DFT results

r²SCAN run on As₂Ni₆P₄Sr₃ in Immm finished: volume = 17.3 A^3/atom